Computed values

With PET-OMAD-S (machine-learned potential), we obtain for the (100) surface of Nb6WPt (I4/mmm) (11.4 Å film) a surface energy γ of 2.29 J m-2. With TPSS, we obtain for CoPt3Se8 (R-3m) a density of states N(E) averaged over approximately EF ± 0.4 eV of 0.383 states/eV per atom.